r2SCAN+U shifted to the HSE06 gap predicts that BaLa<sub>5</sub>Cr<sub>5</sub>TiO<sub>18</sub> in P3 has a lowest photon energy with direct absorption coefficient α<sub>dir</sub> ≥ 1 μm⁻¹ of 4.09 eV, a calculated E<sub>onset</sub> − E<sub>g</sub> of 0.45 eV, a lowest photon energy with direct absorption coefficient α<sub>dir</sub> ≥ 10 μm⁻¹ of 4.37 eV, an α<sub>direct</sub> at λ = 589 nm of 0.00 per μm and an ideal solar cell efficiency for a 0.5 μm thick absorber with direct absorption only of 0.0 %.
r2SCAN shifted to the HSE06 gap gives Lu(CH<sub>3</sub>ON)<sub>2</sub>(HCO<sub>2</sub>)<sub>3</sub> in C2 a lowest photon energy with direct absorption coefficient α<sub>dir</sub> ≥ 1 μm⁻¹ of 6.46 eV, a calculated E<sub>onset</sub> − E<sub>g</sub> of 0.09 eV, a lowest photon energy with direct absorption coefficient α<sub>dir</sub> ≥ 10 μm⁻¹ of 6.78 eV, an α<sub>direct</sub> at λ = 589 nm of 0.00 per μm and an ideal solar cell efficiency for a 0.5 μm thick absorber with direct absorption only of 0.0 %.
r2SCAN+rVV10 shifted to the HSE06 gap gives solid ethanol (C<sub>2</sub>H<sub>6</sub>O) in Pc a lowest photon energy with direct absorption coefficient α<sub>dir</sub> ≥ 1 μm⁻¹ of 7.98 eV, a calculated E<sub>onset</sub> − E<sub>g</sub> of 0.25 eV, a lowest photon energy with direct absorption coefficient α<sub>dir</sub> ≥ 10 μm⁻¹ of 9.03 eV, an α<sub>direct</sub> at λ = 589 nm of 0.00 per μm and an ideal solar cell efficiency for a 0.5 μm thick absorber with direct absorption only of 0.0 %.
r2SCAN shifted to the HSE06 gap predicts that Cs<sub>2</sub>PtF<sub>6</sub> in P-3m1 has a lowest photon energy with direct absorption coefficient α<sub>dir</sub> ≥ 1 μm⁻¹ of 5.12 eV, a calculated E<sub>onset</sub> − E<sub>g</sub> of 0.16 eV, a lowest photon energy with direct absorption coefficient α<sub>dir</sub> ≥ 10 μm⁻¹ of 7.33 eV, an α<sub>direct</sub> at λ = 589 nm of 0.00 per μm and an ideal solar cell efficiency for a 0.5 μm thick absorber with direct absorption only of 0.0 %.
r2SCAN+U shifted to the HSE06 gap predicts that Rb<sub>3</sub>VF<sub>6</sub> in P-1 has a lowest photon energy with direct absorption coefficient α<sub>dir</sub> ≥ 1 μm⁻¹ of 7.40 eV, a calculated E<sub>onset</sub> − E<sub>g</sub> of 3.69 eV, a lowest photon energy with direct absorption coefficient α<sub>dir</sub> ≥ 10 μm⁻¹ of 7.64 eV, an α<sub>direct</sub> at λ = 589 nm of 0.00 per μm and an ideal solar cell efficiency for a 0.5 μm thick absorber with direct absorption only of 0.1 %.
r2SCAN+rVV10 shifted to the HSE06 gap gives K<sub>3</sub>AlSe<sub>3</sub> in P2<sub>1</sub>/c a lowest photon energy with direct absorption coefficient α<sub>dir</sub> ≥ 1 μm⁻¹ of 3.88 eV, a calculated E<sub>onset</sub> − E<sub>g</sub> of 0.36 eV, a lowest photon energy with direct absorption coefficient α<sub>dir</sub> ≥ 10 μm⁻¹ of 4.60 eV, an α<sub>direct</sub> at λ = 589 nm of 0.00 per μm and an ideal solar cell efficiency for a 0.5 μm thick absorber with direct absorption only of 0.2 %.
r2SCAN+rVV10 shifted to the HSE06 gap gives C26H10F8 in P-1 a lowest photon energy with direct absorption coefficient α<sub>dir</sub> ≥ 1 μm⁻¹ of 3.19 eV, a calculated E<sub>onset</sub> − E<sub>g</sub> of 0.02 eV, a lowest photon energy with direct absorption coefficient α<sub>dir</sub> ≥ 10 μm⁻¹ of 3.19 eV, an α<sub>direct</sub> at λ = 589 nm of 0.00 per μm and an ideal solar cell efficiency for a 0.5 μm thick absorber with direct absorption only of 2.8 %.
r2SCAN shifted to the HSE06 gap gives Pr<sub>2</sub>ZnPdO<sub>6</sub> in P2<sub>1</sub>/c (remark: 4f levels left out) a lowest photon energy with direct absorption coefficient α<sub>dir</sub> ≥ 1 μm⁻¹ of 3.28 eV, a calculated E<sub>onset</sub> − E<sub>g</sub> of 0.32 eV, a lowest photon energy with direct absorption coefficient α<sub>dir</sub> ≥ 10 μm⁻¹ of 3.58 eV, an α<sub>direct</sub> at λ = 589 nm of 0.00 per μm and an ideal solar cell efficiency for a 0.5 μm thick absorber with direct absorption only of 2.6 %.
r2SCAN shifted to the HSE06 gap predicts that Pu(PO<sub>4</sub>)F in Pnma has a lowest photon energy with direct absorption coefficient α<sub>dir</sub> ≥ 1 μm⁻¹ of 3.08 eV, a calculated E<sub>onset</sub> − E<sub>g</sub> of 0.16 eV, a lowest photon energy with direct absorption coefficient α<sub>dir</sub> ≥ 10 μm⁻¹ of 3.36 eV, an α<sub>direct</sub> at λ = 589 nm of 0.00 per μm and an ideal solar cell efficiency for a 0.5 μm thick absorber with direct absorption only of 3.7 %.
r2SCAN+rVV10 shifted to the HSE06 gap gives Pt(SO<sub>4</sub>)<sub>2</sub> in C2/m a lowest photon energy with direct absorption coefficient α<sub>dir</sub> ≥ 1 μm⁻¹ of 3.93 eV, a calculated E<sub>onset</sub> − E<sub>g</sub> of 0.30 eV, a lowest photon energy with direct absorption coefficient α<sub>dir</sub> ≥ 10 μm⁻¹ of 4.09 eV, an α<sub>direct</sub> at λ = 589 nm of 0.00 per μm and an ideal solar cell efficiency for a 0.5 μm thick absorber with direct absorption only of 0.1 %.
r2SCAN+U shifted to the HSE06 gap predicts that Ag<sub>2</sub>MnF<sub>6</sub> in P-3 has a lowest photon energy with direct absorption coefficient α<sub>dir</sub> ≥ 1 μm⁻¹ of 2.94 eV, a calculated E<sub>onset</sub> − E<sub>g</sub> of 0.04 eV, a lowest photon energy with direct absorption coefficient α<sub>dir</sub> ≥ 10 μm⁻¹ of 3.04 eV, an α<sub>direct</sub> at λ = 589 nm of 0.00 per μm and an ideal solar cell efficiency for a 0.5 μm thick absorber with direct absorption only of 5.2 %.
r2SCAN+rVV10 shifted to the HSE06 gap predicts that NaPaCl<sub>5</sub> in C2/c has a lowest photon energy with direct absorption coefficient α<sub>dir</sub> ≥ 1 μm⁻¹ of 4.70 eV, a calculated E<sub>onset</sub> − E<sub>g</sub> of 1.39 eV, a lowest photon energy with direct absorption coefficient α<sub>dir</sub> ≥ 10 μm⁻¹ of 6.65 eV, an α<sub>direct</sub> at λ = 589 nm of 0.00 per μm and an ideal solar cell efficiency for a 0.5 μm thick absorber with direct absorption only of 0.2 %.
r2SCAN shifted to the HSE06 gap predicts that La2(HPO3)3 in Pnma has a lowest photon energy with direct absorption coefficient α<sub>dir</sub> ≥ 1 μm⁻¹ of 7.37 eV, a calculated E<sub>onset</sub> − E<sub>g</sub> of 0.08 eV, a lowest photon energy with direct absorption coefficient α<sub>dir</sub> ≥ 10 μm⁻¹ of 7.58 eV, an α<sub>direct</sub> at λ = 589 nm of 0.00 per μm and an ideal solar cell efficiency for a 0.5 μm thick absorber with direct absorption only of 0.0 %.
r2SCAN shifted to the HSE06 gap predicts that Tl<sub>2</sub>Cd<sub>3</sub>F<sub>8</sub> in C2/m has a lowest photon energy with direct absorption coefficient α<sub>dir</sub> ≥ 1 μm⁻¹ of 4.72 eV, a calculated E<sub>onset</sub> − E<sub>g</sub> of 0.42 eV, a lowest photon energy with direct absorption coefficient α<sub>dir</sub> ≥ 10 μm⁻¹ of 5.25 eV, an α<sub>direct</sub> at λ = 589 nm of 0.00 per μm and an ideal solar cell efficiency for a 0.5 μm thick absorber with direct absorption only of 0.0 %.
r2SCAN shifted to the HSE06 gap gives Sr<sub>2</sub>ZnSnO<sub>5</sub> in Cmc2<sub>1</sub> a lowest photon energy with direct absorption coefficient α<sub>dir</sub> ≥ 1 μm⁻¹ of 3.60 eV, a calculated E<sub>onset</sub> − E<sub>g</sub> of 0.15 eV, a lowest photon energy with direct absorption coefficient α<sub>dir</sub> ≥ 10 μm⁻¹ of 5.11 eV, an α<sub>direct</sub> at λ = 589 nm of 0.00 per μm and an ideal solar cell efficiency for a 0.5 μm thick absorber with direct absorption only of 0.9 %.
r2SCAN shifted to the HSE06 gap gives K<sub>3</sub>ReH<sub>8</sub> in I-42m a lowest photon energy with direct absorption coefficient α<sub>dir</sub> ≥ 1 μm⁻¹ of 4.46 eV, a calculated E<sub>onset</sub> − E<sub>g</sub> of 0.86 eV, a lowest photon energy with direct absorption coefficient α<sub>dir</sub> ≥ 10 μm⁻¹ of 4.84 eV, an α<sub>direct</sub> at λ = 589 nm of 0.00 per μm and an ideal solar cell efficiency for a 0.5 μm thick absorber with direct absorption only of 0.1 %.
r2SCAN shifted to the HSE06 gap gives SrCa<sub>2</sub>PuO<sub>6</sub> in R3 a lowest photon energy with direct absorption coefficient α<sub>dir</sub> ≥ 1 μm⁻¹ of 2.79 eV, a calculated E<sub>onset</sub> − E<sub>g</sub> of 0.03 eV, a lowest photon energy with direct absorption coefficient α<sub>dir</sub> ≥ 10 μm⁻¹ of 4.19 eV, an α<sub>direct</sub> at λ = 589 nm of 0.00 per μm and an ideal solar cell efficiency for a 0.5 μm thick absorber with direct absorption only of 3.1 %.
r2SCAN shifted to the HSE06 gap gives Rb2PbCeO4 in P2/m a lowest photon energy with direct absorption coefficient α<sub>dir</sub> ≥ 1 μm⁻¹ of 3.30 eV, a calculated E<sub>onset</sub> − E<sub>g</sub> of 0.60 eV, a lowest photon energy with direct absorption coefficient α<sub>dir</sub> ≥ 10 μm⁻¹ of 3.92 eV, an α<sub>direct</sub> at λ = 589 nm of 0.00 per μm and an ideal solar cell efficiency for a 0.5 μm thick absorber with direct absorption only of 2.6 %.
r2SCAN+rVV10 shifted to the HSE06 gap predicts that Rb2PaCl6 in P-3m1 has a lowest photon energy with direct absorption coefficient α<sub>dir</sub> ≥ 1 μm⁻¹ of 4.62 eV, a calculated E<sub>onset</sub> − E<sub>g</sub> of 1.24 eV, a lowest photon energy with direct absorption coefficient α<sub>dir</sub> ≥ 10 μm⁻¹ of 6.64 eV, an α<sub>direct</sub> at λ = 589 nm of 0.00 per μm and an ideal solar cell efficiency for a 0.5 μm thick absorber with direct absorption only of 0.2 %.
r2SCAN+rVV10 shifted to the HSE06 gap predicts that Mn<sub>2</sub>SCl<sub>2</sub> in P-3m1 has a lowest photon energy with direct absorption coefficient α<sub>dir</sub> ≥ 1 μm⁻¹ of 4.24 eV, a calculated E<sub>onset</sub> − E<sub>g</sub> of 0.44 eV, a lowest photon energy with direct absorption coefficient α<sub>dir</sub> ≥ 10 μm⁻¹ of 4.32 eV, an α<sub>direct</sub> at λ = 589 nm of 0.00 per μm and an ideal solar cell efficiency for a 0.5 μm thick absorber with direct absorption only of 0.0 %.
r2SCAN shifted to the HSE06 gap gives Fr<sub>3</sub>LaSb<sub>2</sub>O<sub>6</sub> in P-3m1 a lowest photon energy with direct absorption coefficient α<sub>dir</sub> ≥ 1 μm⁻¹ of 4.06 eV, a calculated E<sub>onset</sub> − E<sub>g</sub> of 0.08 eV, a lowest photon energy with direct absorption coefficient α<sub>dir</sub> ≥ 10 μm⁻¹ of 4.14 eV, an α<sub>direct</sub> at λ = 589 nm of 0.00 per μm and an ideal solar cell efficiency for a 0.5 μm thick absorber with direct absorption only of 0.0 %.
r2SCAN+U shifted to the HSE06 gap predicts that Bi2Fe2Al2O9 in Pbam has a lowest photon energy with direct absorption coefficient α<sub>dir</sub> ≥ 1 μm⁻¹ of 4.16 eV, a calculated E<sub>onset</sub> − E<sub>g</sub> of 0.05 eV, a lowest photon energy with direct absorption coefficient α<sub>dir</sub> ≥ 10 μm⁻¹ of 4.38 eV, an α<sub>direct</sub> at λ = 589 nm of 0.00 per μm and an ideal solar cell efficiency for a 0.5 μm thick absorber with direct absorption only of 0.0 %.
r2SCAN+rVV10 shifted to the HSE06 gap predicts that ThBr3Cl in C2/m has a lowest photon energy with direct absorption coefficient α<sub>dir</sub> ≥ 1 μm⁻¹ of 4.57 eV, a calculated E<sub>onset</sub> − E<sub>g</sub> of 0.35 eV, a lowest photon energy with direct absorption coefficient α<sub>dir</sub> ≥ 10 μm⁻¹ of 4.79 eV, an α<sub>direct</sub> at λ = 589 nm of 0.00 per μm and an ideal solar cell efficiency for a 0.5 μm thick absorber with direct absorption only of 0.0 %.
r2SCAN shifted to the HSE06 gap predicts that NiRhIO6 in P-31c has a lowest photon energy with direct absorption coefficient α<sub>dir</sub> ≥ 1 μm⁻¹ of 3.02 eV, a calculated E<sub>onset</sub> − E<sub>g</sub> of 0.40 eV, a lowest photon energy with direct absorption coefficient α<sub>dir</sub> ≥ 10 μm⁻¹ of 3.34 eV, an α<sub>direct</sub> at λ = 589 nm of 0.00 per μm and an ideal solar cell efficiency for a 0.5 μm thick absorber with direct absorption only of 3.7 %.